DFT results

| crystal | symmetry | system | functional | remark | result |
|---|---|---|---|---|---|
| B<sub>2</sub>NP | Pmn2<sub>1</sub> | (100) surface, d<sub>slab</sub> = 7.2 Å | HISS | - | calculated electronic band gap 2.90 eV |
| MgYRh | Pnma | - | SevenNet-0 (machine-learned potential) | - | incompressibility 78 GPa |
| MgPd5Al4 | P4/mmm | - | HSE | doubtful: it includes the strain energy of another functional's geometry | ΔE<sub>f</sub> -1.03 eV per atom |
| ZrAgAl | P-62m | (10-10) surface, d<sub>slab</sub> = 5.9 Å | GGA-PBEsol | - | specific surface energy 1.99 J/m2 |
| beta-PbO<sub>2</sub> | - | (110) surface, d<sub>slab</sub> = 3.5 Å | optB86b-vdW | doubtful: it includes the strain energy of another functional's geometry | specific surface energy 1.21 J/m2 |
| Zn<sub>2</sub>GaPN<sub>4</sub> | I-4 | (100) surface, d<sub>slab</sub> = 6.7 Å | vdW-DF2 | doubtful: it includes the strain energy of another functional's geometry | specific surface energy 2.67 J/m2 |
| NbCl<sub>3</sub>I | C2/m | tellurium on the chlorine site (2-fold site), substitution level 1/18 | rVV10 | - | unit-cell edge length a 12.61 Å; lattice parameter b 7.339 Å; unit-cell parameter c 8.100 Å; mean dopant–neighbour distance over the 2 closest atoms 2.704 Å; volume change per atom 1.504 % |
| CaAu<sub>2</sub>GaAl | P4/nmm | (100) surface, d<sub>slab</sub> = 4.3 Å | GGA-PBEsol | - | workfunction 3.79 eV |